{"formula": "α-cristobalite SiO2(101) with 4.9 single silanols per nm²", "case": "band of the bend of OH bonded to Hf and Zr (the higher in wavenumber of 2 such; one mode per cell) at the reacting site after the step Hf-O-H* + ZrCl4 → Hf-O-ZrCl3* + HCl (earlier: HfCl4 binds at O-H and loses Cl as HCl, then H2O replaces the grafted group's Cl with OH, releasing HCl (three times)), 1.6 nm² cell", "xc": "DFT (PBEsol)", "remark": "not checked against measurements; the product may have lower forms", "infrared intensity per cell for polarization perpendicular to the surface [km/mol]": 61}